Formula; Symmetry; Functional; Result
B₂NAs; #115; GGA-PBEsol; cell volume per atom 9.5 A^3/atom
OsSe2; Pnnm; GGA-PBEsol; "lowest ω_opt(Γ) (< 0 if imaginary) 108.9 1/cm; orientation-averaged phonon thermal conductivity at room temperature 33.25 W m⁻¹ K⁻¹; average lattice thermal conductivity of the isotopically pure crystal at room temperature 36.01 W m⁻¹ K⁻¹"
TaMoN₂; #187; GGA-PBEsol; enthalpy of formation -0.87 eV atom⁻¹
In₂AlP₃; #164; LDA; enthalpy of formation -0.14 eV atom⁻¹